| Compound | Symmetry | Case | Theory | Remark | Result |
|---|---|---|---|---|---|
| bare W(110) | - | reaction ZrCp(NMe2)3 → C11H22N3Zr* + H* (by C-H scission; ZrCp(NMe2)3 = (cyclopentadienyl)tris(dimethylamido)zirconium) at a full inhibitor layer of aniline (bound by aniline → C6H6N* + ½ H2; 2.0 per nm²), 1.48 nm² cell | rev-vdW-DF2//r2SCAN+rVV10 | not checked against measurements; its electronic state is in doubt | activation barrier (from the adsorbed state) 0.64 eV |
| amorphous Al2O3 with 7.2 OH/nm² | - | Mo(CO)6 adsorbed on a full inhibitor layer of HCOOH (bound by HCOOH + OH* → CHO2* + H2O; 4.5 per nm²), A = 1.11 nm², P = 10 Pa | transition-state theory on r2SCAN+rVV10 | not checked against measurements; one patch of a glass that a learned potential made; the slab has a lower form; with estimated vibrations | log10 of the equilibrium fractional coverage by the intact molecule, ignoring reactions (250 °C) -7.7 |
| ZnCl(C2H4) + Cl channel of gas-phase ZnCl2(C2H4) dissociation | - | - | ωB97M-V//ωB97X-D3(BJ) | not checked against measurements | bond dissociation energy at 0 K 4.29 eV |
| amorphous InGaZnO4 | - | O atom (bonded to 2 Ga and 1 Zn; 3.90 Å from the defect) at interstitial H (charge +1; as a hydroxyl; nearest metals Ga at 2.4 Å, Zn at 2.5 Å, In at 2.7 Å, Ga at 2.8 Å and In at 3.1 Å) | HSE06 on r2SCAN geometries | such values missed their lab check; a learned potential made the glass | quadrupole coupling C_Q of ¹⁷O 5.40 MHz |
| the reaction Al(CH3)Cl* → AlCl* + CH3* on Rh(111) | - | - | rev-vdW-DF2 | - | Al-C distance in the transition state (breaking bond) 2.96 Å; magnitude of the transition state's imaginary frequency (rigid slab) 63 cm-1; net Bader charge on the adsorbate in the transition state 0.97 e; zero-point correction to the forward barrier -0.01 eV |
| nitrogen-doped polar orthorhombic Hf0.5Zr0.5O2 (space group Pca2_1), N on 6.25% of anion sites, compensating V_O on 3.12% of O sites | - | σ = 0, Hf16Zr16O58N4 SQS (one configuration), monodomain, direction 1 = longest axis, direction 3 = +P defined from the fluorite structure | r2SCAN+rVV10 | not checked against measurements | elastic constant C11 360 GPa; elastic constant C22 426 GPa; elastic constant C33 420 GPa; elastic constant C23 143 GPa; elastic constant C13 109 GPa; elastic constant C12 146 GPa |
| the gas-phase ion-pair formation e⁻ + Ta(NH2)3 → Ta(NH2)2⁺ + NH2⁻ + e⁻ | - | - | r2SCAN-D4//ωB97X-D3(BJ) | not checked against measurements; a ground state's spin is unsure | thermochemical threshold energy at 0 K 9.83 eV |
| one-layer-thick 2D MoS2 | - | one impact of a neutral 25 eV Ar atom, incident along the normal, on a line that passes 0.98 Å from S at the top and 1.12 Å from Mo 1.6 Å below the top, slab at 0 K, depths below the host's highest atom, negative above it | r2SCAN molecular dynamics | one trajectory, not a mean | distance from the projectile to its nearest atom (at 72 fs) 2.50 Å; distance from the projectile to its nearest atom (at 92.3 fs) 2.62 Å; distance from the projectile to its nearest atom (at 109.3 fs) 2.78 Å; distance from the projectile to its nearest atom (at 140 fs) 3.62 Å; distance from the projectile to its nearest atom (at 155.1 fs) 4.24 Å |
| triclinic ordered GeSe0.75S0.25 | P-1 | Hf_{Ge}, ordered alloy, 2i site coordinated by 1 S and 2 Se, mean distance 2.53 Å | r2SCAN+rVV10 with HSE06 band edges | a lower state may be missing; a further charge may be stable | highest stable charge 2 e; lowest stable charge 0.00 e |
| N vacancy close to the Si(001)/Si2N2O interface | - | 0.4 Å into the amorphous Si2N2O from interface 1, total charge +1, reaction: among the atoms of the N vacancy + H2, a step that breaks Si-Si and H-H and forms Si-H, Si-H and Si-H | r2SCAN + harmonic transition-state theory | one path at one site in one model; a more direct path may be much lower; the H2 is bound to the site; only H's modes are counted; no tunnelling; not checked against measurements | kinetic isotope effect on the reverse rate, hydrogen over deuterium (at 125 °C) 1.7; kinetic isotope effect on the reverse rate, hydrogen over deuterium (at 400 °C) 1.4 |
| m-hafnium oxide | - | Y_{Hf}-V_{O} complex, charge 0, spin 1/2, on the O site with 3 Hf at a mean 2.08 Å, about C1 symmetry, nucleus: Hf with 6 O at 2.03 to 2.22 Å, with the most spin | r2SCAN on HSE06 geometries | - | net spin on the atom (in its Voronoi cell) 0.292 electrons |
| decomposition of MoO2Cl* into MoO2* and Cl* over the Mo/Si-terminated (110) facet of MoSi2 in its tetragonal phase | - | - | harmonic transition-state theory on r2SCAN+rVV10//rev-vdW-DF2 | the same calculation in rev-vdW-DF2 missed its lab check on barriers; the barrier may be too low, as DFT didn't follow the whole path; the saddle is mainly another motion than the bond's breaking | log10 of the forward rate constant in s⁻¹ (200 °C) 3.0; log10 of the forward rate constant in s⁻¹ (300 °C) 4.7; log10 of the forward rate constant in s⁻¹ (400 °C) 5.9; log10 of the backward rate constant in s⁻¹ (300 °C, per site at unit coverages) 4.5 |
| second saddle point along the reaction coordinate for Si–O cleavage by OH⁻ in water (SiO2 modeled as a Si(OH)3-OSiH3 cluster) | - | 2 further explicit waters, etchant at 1 mol/L, associative path; at this point: Si-O breaks | B3LYP-D4/C-PCM | - | Si-O distance (bond to the leaving group) 2.199 Å; magnitude of the imaginary frequency 166 cm-1 |
| 0.25 ML O(hcp)/Ru(0001)-(2×2) | - | F atom (in a molecule with no bond to the surface; bonded to Cl; F-Cl 1.67 Å) of intact adsorbed ClF3, θ = 0.99 nm⁻² | RPBE ΔSCF on r2SCAN+rVV10 geometries | its lab check passed, but had no case like this; partly dissociated, with a bond stretched by over 18%; at best metastable, as a reacted form is lower; a charge-transfer final state, so the main line may lie higher | core-level F 1s binding energy (from the Fermi level, calibrated to one measured line) 683.61 eV |
| In-Ga-O in the amorphous phase (In:Ga at. ratio 1:1) | - | O atom (bonded to 1 In and 2 Ga; 2.64 Å from the defect) at an O vacancy holding two H (charge 0; as two H on metals; the missing O was bonded to 1 In and 2 Ga; nearest metals Ga at 1.9 Å, Ga at 2.0 Å, In at 2.2 Å, In at 3.5 Å and Ga at 3.7 Å) | LAK on r2SCAN geometries | such values missed their lab check; a learned potential made the glass | quadrupole coupling C_Q of ¹⁷O 3.92 MHz |
| aqueous reaction H3PO4 + In(OH)2(NHIn(OH)2(H2O))(H2O) → P(O)(OH)2(OIn(OH)2(H2O)) + In(OH)2(NH2)(H2O) | - | 1 M undissociated species in pure water, implicit solvent only | DLPNO-CCSD(T)/CBS//B3LYP-D4 plus ωB97M-V/SMD solvation | checked against only a few measurements | Gibbs energy of reaction at 25 °C -50.4 kJ/mol |
| AlN | P63mc | wurtzite structure, under a constant hydrostatic tension of 2 GPa, in tension along [2-1-10], other stresses relaxed, stress and strain counted from the hydrostatic state | r²SCAN | - | volume change (at 15% tensile strain) 4.9 %; volume change (at 17.5% tensile strain) 4.3 %; volume change (at 18.2% tensile strain) 3.7 %; volume change (at 18.8% tensile strain) 2.9 % |
| gaseous SnMeI2 | - | name: diiodo(methyl)tin | ωB97X-D3(BJ) | - | zero-point energy 1.017 eV; lowest harmonic wavenumber 55 cm-1; highest harmonic wavenumber 3194 cm-1 |
| a parallel bilayer of Bi2Se3 on InSe with its upper layer shifted 7/12 of the cell's long diagonal from AbbA AbCaB stacking | - | sites lettered from the bottom, anions in capitals, strained to a common lattice, AbbA BcAbC is at 1/3 | r2SCAN+rVV10 | not checked against measurements | energy relative to AbbA BcAbC stacking 10.47 meV per unit cell; interlayer spacing between the facing atomic planes 3.087 Å; electrostatic potential step (vacuum above minus below) -6.7 mV |
| 4H-silicon carbide | - | O_{C}-V_{C} complex, 4H polytype, charge +1, spin 1/2, on the hexagonal site of C and the quasi-cubic site of C, about Cs symmetry, nucleus: C with 4 Si at 1.87 to 1.90 Å, 1.87 Å from the atom with the most spin, mean of 2 alike | HSE | - | isotropic ¹³C hyperfine coupling a 25.7 MHz; axial ¹³C hyperfine coupling b (A∥ = a + 2b) 5.34 MHz; net spin on the atom (in its Voronoi cell) 0.054 electrons; net s spin on the atom (in its PAW sphere) 0.004 electrons; net p spin on the atom (in its PAW sphere) 0.027 electrons |
| single gas-phase pair of neutral H and Y atoms | - | lowest-energy state found, zero impact parameter, as a function of c.m. collision energy | scalar-relativistic MP2 | not checked against measurements | distance of closest approach (at 1 eV) 1.273 Å; distance of closest approach (at 3 eV) 1.177 Å; distance of closest approach (at 10 eV) 0.981 Å; distance of closest approach (at 30 eV) 0.755 Å; distance of closest approach (at 100 eV) 0.518 Å; distance of closest approach (at 300 eV) 0.3258 Å |
| gas-phase electron-impact reaction e + H2NCH2CH2NH2 → NH2CH2CH2⁺ + NH2 + 2e with rearrangement of the cation | - | parent molecule: ethylenediamine | r2SCAN-D4//ωB97X-D3(BJ) | - | thermochemical threshold energy at 0 K 8.65 eV |
| hexagonal Ga5 Ta6 | P6_3/mmc | at the r2SCAN equilibrium geometry | r²SCAN | - | mean Fermi velocity 3.66 ×10⁵ m/s |
| MoF6* → MoF5* + F* on Mo(110) already carrying 5.3 × 10¹⁴ NH/cm² | - | A = 1.12 nm² | rev-vdW-DF2 | this method missed its lab check on clean surfaces' barriers; the layer rearranges into a higher form than its reference, and a lower one may exist; DFT didn't follow the whole path; the saddle is mainly another motion than the bond's breaking; the clean surface's value is doubtful | energy of the transition state less that on the clean surface, both relative to the gas -0.59 eV |